crystal, space group, system, method, V/N [Å3/atom]
Zr2CoSi2, C2/m, -3% uniaxial strain along [100], PBEsol, 15.4
monoclinic Sr₂Ag₂Se₃, C2/m, -, r2SCAN, 25.9
orthorhombic ordered Mg₀.₅Hg₀.₅Te, Pmn2₁, at 1 gigapascals, r2SCAN, 33.8
tetragonal MgCu₂Ga, P4/mmm, -, PBEsol, 13.9
tetragonal MgPd₅Al₄, P4/mmm, -, r2SCAN, 14.6
rhombohedral CaZrN₂, R3̄m, at 12 gigapascals, WC, 12.3
Li3Nb2VCo3Al3, Imm2, -, optPBE-vdW, 12.9
rhombohedral Sr₂Au₃Ge, R3̄m, +0.75% (0001) biaxial strain, r2SCAN-L, 23.4